Computed values

Task: estimate the PBEsol result for ZnCd5SeSTe4 (P3m1, #156) (superlattice with 1/1 periodicity).
Answer: atomic volume 30.5 Å^3/atom

Task: estimate the PBEsol result for Ti3Ni (Pm-3n, #223).
Answer: atomic volume 14.4 Å^3/atom

Q: What does RPA@r2SCAN give for Nb2WAl (P4/mmm, #123)?
A: The formation energy is -0.12 eV/atom.

Q: What does TASK give for A15 trivanadium silicide?
A: The DOS within ~0.4 eV of EF is 1.126 states/eV per atom.

Q: What does EAM (force field) give for TiAg3 (Pmmn, #59)?
A: The atomic volume is 17.4 Å^3/atom.

Task: estimate the HSE06 result for Zr3In (Pm-3n, #223) (remark: doubtful: it includes the strain energy of another functional's geometry).
Answer: formation energy -0.25 eV/atom

Q: What does HSE06 give for Cu3Ti (Pmmn, #59)?
A: The DOS within ~0.4 eV of EF is 0.472 states/eV per atom.

Q: What does rVV10 give for NbSeS (P3m1, #156) (superlattice with 3/3 periodicity)?
A: The DOS within ~0.4 eV of EF is 0.746 states/eV per atom, the Hill shear modulus is 24.38 GPa, the Hill Young's modulus EH is 62.76 GPa and the Poisson's ratio (Voigt–Reuss–Hill average) is 0.287.

Q: What does PET-OMat-S (machine-learned potential) give for AgRhCo (Pmm2, #25)?
A: The atomic volume is 14.6 Å^3/atom.

Task: estimate the PBEsol result for La2MgPb (Fm-3m, #225).
Answer: Hill shear modulus 18.18 GPa, Hill Young's modulus EH 48.39 GPa, second-order elastic constant C11 55.39 GPa, second-order elastic constant C12 43.74 GPa, second-order elastic constant C44 37.09 GPa and ω_max(Γ) of the simulation cell 189.6 cm^-1

Q: What does MS-PBEl give for BaSb2 (P21/m)?
A: The DOS within ~0.4 eV of EF is 0.198 states/eV per atom.

Q: What does PBEsol give for ordered Cs0.5Rb0.5HTe (P21/m, #11) (superlattice with 2/2 periodicity) (remark: doubtful)?
A: The electron effective mass is 0.41 m0.

Task: estimate the PBEsol result for ordered Mo1.5W1.5Si (R32, #155) (superlattice with 1/1 periodicity).
Answer: formation energy -0.24 eV/atom

Q: What does vdW-DF2 give for Cd5Y (Cmmm)?
A: The calculated electronic band gap is 0.00 eV.

Q: What does HSE06 give for ordered Si0.5Ge0.5S2 (I-4, #82) (superlattice with 1/1 periodicity)?
A: The calculated electronic band gap is 3.71 eV.

Task: estimate the HSE06+D3(BJ) result for In2AlGaSe6 (R3m) (1 + 1 superlattice).
Answer: calculated electronic band gap 1.42 eV